Calculated properties

reaction Ir(Cp)* → Ir* + (Cp)* on Ir(100); harmonic transition-state theory on r2SCAN+rVV10//rev-vdW-DF2 (remark: the same calculation in rev-vdW-DF2 missed its lab check on barriers; DFT didn't follow the whole path); log₁₀ of the forward rate constant k_f (s⁻¹) at 200 °C -4.2; log₁₀ of the forward rate constant k_f (s⁻¹) at 300 °C -1.5; log₁₀ of the forward rate constant k_f (s⁻¹) at 400 °C 0.4; log10(k_rev/s⁻¹) at 300 °C, per site at unit coverages -2.4
bixbyite In2O3 in Ia-3, complex formed by In-site Zr and a F interstitial (Zr_In–F_i), charge +1, spin 1/2, on the In site with 6 O at a mean 2.19 Å, about C1 symmetry, nucleus: In with 6 O at 2.11 to 2.33 Å, 2.33 Å from the atom with the most spin; HSE06 (remark: a lower, rearranged state exists); quadrupolar coupling constant C_Q of ¹¹⁵In 141 MHz; asymmetry parameter η 0.87; spin-up minus spin-down electron count in the atom's Voronoi cell -0.003 electrons; atomic s spin population ρ_s (PAW sphere) -0.002 electrons; p-orbital spin population in the atom's PAW sphere -0.003 electrons
Ru in P63/mmc, ordered alloy with Ga on 1 of 16 Ru sites, neutral Ru15Ga cell of symmetry P-6m2, in tension along [0001], other stresses relaxed; r2SCAN (remark: run without spin, though a magnetic state lies lower at the highest stress); E_strain at tensile strain ε = 15% 287.0 meV/atom; E_strain at tensile strain ε = 17.5% 346.9 meV/atom
ZrSiO4 in I41/amd, F migration by the vacancy mechanism, path: the lowest for long-range travel, on O's site, paired with a vacancy of O, charge +1; DD-r2SCAN (remark: a rival form or path lies close; not checked against measurements); lowest eigenvalue of the saddle-point elastic dipole tensor relative to the orientation-averaged ground state (positive for lattice expansion) -5.7 eV; ΔP_2 (ΔP_1 ≤ ΔP_2 ≤ ΔP_3), principal values of the saddle-point elastic dipole minus the orientation-averaged ground-state dipole, positive = expansive 0.5 eV; largest eigenvalue of ΔP_ij = P_ij(saddle) − ⟨P_ij(ground state)⟩ averaged over orientations (positive for lattice expansion) 9.7 eV
amorphous In-Ga-Zn oxide (In:Ga:Zn = 3:1:1), O atom (bonded to 2 In, 1 Ga and 1 Zn; 3.06 Å from the defect) at interstitial H (charge -1; as a hydroxyl; nearest metals Zn at 2.3 Å, In at 2.5 Å, Zn at 2.5 Å, In at 2.7 Å and In at 3.0 Å); LAK on r2SCAN geometries (remark: such values missed their lab check; a learned potential made the glass; metals trap two of the electrons, and in HSE06 such forms are almost never as stable as charge +1); ¹⁷O quadrupolar coupling constant C_Q 2.46 MHz
amorphous 1:3:2 indium-gallium-zinc oxide, O atom (bonded to 2 Ga and 2 Zn; 2.59 Å from the defect) at interstitial H (charge +1; as a hydroxyl; nearest metals Ga at 2.3 Å, Zn at 2.4 Å, Zn at 2.5 Å, Zn at 2.7 Å and Ga at 2.9 Å); LAK on r2SCAN geometries (remark: such values missed their lab check; a learned potential made the glass; includes a lasting rearrangement of the glass); ¹⁷O quadrupolar coupling constant C_Q 1.70 MHz
N(CH3)2 ligand loss, Mo((CH3)3CN)2(N(CH3)2)2(ads) → Mo((CH3)3CN)2(N(CH3)2)(ads) + N(CH3)2(ads), on Mo(110) with 14.3 Al atoms/nm² preadsorbed, lateral cell area: 1.75 nm²; optB88-vdW//rev-vdW-DF2 (remark: the same calculation in rev-vdW-DF2 missed its lab check on clean surfaces' barriers); activation barrier relative to the adsorbed reactant 0.21 eV; energy of the activated complex relative to the reactant in the gas phase -2.00 eV; transition-state destabilisation relative to the clean surface, both energies referenced to the gas (positive = less stable) 2.01 eV
β-Ga2O3 in C2/m, Ga-site Li (Li_Ga), charge 0, spin 1, on the Ga site with 4 O at a mean 1.84 Å, about C1 symmetry, nucleus: O with 1 Li at 1.97 Å and 2 Ga at 2.02 Å, with the most spin; DD-PBE0 on HSE06 geometries; isotropic ¹⁷O HFCC -24.9 MHz; ¹⁷O dipolar hyperfine coupling T (A∥ = a_iso + 2T) -67.5 MHz; e²qQ/h for ¹⁷O -14.9 MHz; spin-up minus spin-down electron count in the atom's Voronoi cell 0.929 electrons
α-Al2O3, complex formed by Al-site Ca and a Cu interstitial (Ca_Al–Cu_i), charge +1, spin 1/2, about C1 symmetry, nucleus: Al with 6 O at 1.81 to 2.01 Å and 1 Cu at 2.23 Å, 2.23 Å from the atom with the most spin; HSE06; ²⁷Al C_Q -2.02 MHz; asymmetry parameter η 0.39; spin-up minus spin-down electron count in the atom's Voronoi cell -0.004 electrons; atomic s spin population ρ_s (PAW sphere) -0.001 electrons; p-orbital spin population in the atom's PAW sphere -0.001 electrons; N_d↑ − N_d↓ in the atom's PAW sphere -0.001 electrons
reaction Ni(CH2CHCH2)(Cp)* → Ni(CH2CHCH2)* + (Cp)* on Ni-terminated δ-Ni2Si(100) (axes b < a < c) precovered with 2.9 N(CH3)2 per nm², lateral cell area: 1.05 nm²; rev-vdW-DF2 (remark: this method missed its lab check on clean surfaces' barriers; the barrier may be too high, as the path starts above the reactants' lowest state; the layer rearranges into a higher form than its reference, and a lower one may exist); energy of the activated complex relative to the reactant in the gas phase -0.32 eV
adsorbate-free NiAl(110), ordered monolayer of the thiol C11H25NS (R-SH → RS* + ½ H2, R = 11-aminoundecyl), 4.33 molecules per square nanometre, with 1 in the computational cell; BEEF-vdW on rev-vdW-DF2 geometries (remark: not checked against measurements); reaction energy per molecule relative to the uncoated surface and gas-phase molecules (negative = favorable) -1.62 eV; bare-surface work function Φ_0 4.93 eV
SiH3CH3 adsorbed on the Co/Si-terminated (100) surface of CoSi precovered with 1.3 iPr-amd per nm², 1.56 nm² cell, iPr-amd: N,N'-diisopropylacetamidinate; rev-vdW-DF2 (remark: it may split as it lands); minimum adsorbate–surface Si–Co distance 2.21 Å; shortest bond from adsorbate Si to surface Si 2.54 Å; minimum adsorbate–surface H–Co distance 1.53 Å; minimum adsorbate–surface H–Si distance 1.75 Å; internal C-H bond length of the adsorbate 1.10 Å; internal C-Si bond length of the adsorbate 1.89 Å